Simulation summary

* B₇N₃As₂Sb₂ (R3m): WC density of states N(E) averaged over approximately EF ± 0.4 eV 0.106 states/eV per atom
* WNb3C2N2 (P3m1): HSE06 density of states N(E) averaged over approximately EF ± 0.2 eV 0.187 states/eV per atom, modulus of rigidity (Hill average) 229.2 GPa, Young's modulus (Voigt–Reuss–Hill average) 563.0 GPa, second-order elastic constant C11 641.3 GPa, second-order elastic constant C12 210.5 GPa, second-order elastic constant C13 132.8 GPa
* ordered Hg₀.₄Cd₀.₆Te (R3m): PBEsol calculated band gap Eg 0.0 eV
* C10H12Cl2CuN4O2 (P-1): rVV10 magnetic moment per atom 0.0 Bohr magnetons per atom
* V3WFe2 (P4/mmm), on the lattice of Ta3WFe2: r2SCAN (remark: doubtful) density of states N(E) averaged over approximately EF ± 0.2 eV 0.645 states/eV per atom, spin polarization near the Fermi level 27.01 %, largest atomic spin magnetic moment 2.845 μB
* MgSc2SiN4 (I-42m), on the lattice of MgGa2SiN4: r2SCAN average nearest-neighbor distance ⟨dNN⟩ 1.823 angstrom, average Sc-site bond length (4 nearest neighbors) 2.003 angstrom
* Mn₂Fe₃Zn₄ (P3̄m1), at 12 GPa: PBEsol+DMFT largest long-lived d-shell local moment in the paramagnetic state 2.868 μB, maximum equal-time d-shell moment 3.157 μB
* Na2AgPS4 (I-4): r2SCAN CBM effective mass 0.92 m₀
* TaNb₂Mo₈ (C2/m): SevenNet-l3i5 (machine-learned potential) volume per atom 16 Å3/atom
* La₄PtSe₃ (Cmmm), +1% uniaxial strain along [010]: PET-OMAD-S (machine-learned potential) E_strained − E_unstrained 0.751 meV/atom, axial stress under uniaxial loading (tensile positive) 0.893 GPa
* WTiTe4 (Cm): r2SCAN+rVV10 density of states N(E) averaged over approximately EF ± 0.2 eV 0.607 states/eV per atom
* In₂Ga₂B₄AsP₇ (P1), P1 order with 25% unlike pairs: PET-OMat-S (machine-learned potential) E_form -0.1 eV per atom